Computed values

Mn2TiSe4 (Cm)
functional: r2SCAN
rms displacement of Mn along the a axis at 298 K: 0.113 angstrom
r.m.s. amplitude of vibration of manganese parallel to the b axis at 298 K: 0.109 angstrom
r.m.s. amplitude of thermal vibration of Mn along the c-axis at T = 298 K: 0.119 angstrom
rms displacement of Ti along the a axis at 298 K: 0.110 angstrom
r.m.s. amplitude of vibration of titanium parallel to the b axis at 298 K: 0.110 angstrom
r.m.s. amplitude of thermal vibration of Ti along the c-axis at T = 298 K: 0.101 angstrom

cobalt aluminum silicide (Co6AlSi) (#123)
functional: r2SCAN + spin-orbit coupling
anisotropy constant K: 0.16 MJ/m³
magnetic anisotropy energy (MAE): 0.015 meV per magnetic atom
magnetic anisotropy field HK: 0.33 T
hardness parameter κ: 0.37
BH_max limit: 231 kJ/m³

intermetallic VW2Al (#40)
functional: r2SCAN
hull distance: 18 meV atom⁻¹

ZrCo5Zn7 (Imm2)
functional: r2SCAN + spin-orbit coupling
anisotropy constant K: 0.16 MJ/m³
magnetic anisotropy energy (MAE): 0.034 meV per magnetic atom
magnetic anisotropy field HK: 0.75 T
hardness parameter κ: 0.84
BH_max limit: 55 kJ/m³

Ge3Sb4O12 (#220), temperature: 300 K
functional: r2SCAN
100 × τ_4ph⁻¹/τ_total⁻¹ for heat-carrying modes: 7

Ga5As3S3 (#25)
functional: r2SCAN + spin-orbit coupling
Seebeck coefficient S (undoped, DOS scattering, 600 K): -883 μV K⁻¹

intermetallic TiNbIrPt (#47)
functional: r2SCAN
electric field gradient (EFG) Vzz at iridium nuclei: 1.83 ×10²¹ V/m²
Ir quadrupolar asymmetry parameter ηQ: 0.32
unsigned quadrupole coupling constant (QCC) of Ir: 36.1 MHz
max. NQR freq. (Ir): 18.4 MHz

CoIr (R-3m), 193Ir Mössbauer spectrum
functional: r2SCAN
Ir quadrupolar asymmetry parameter ηQ: 0.00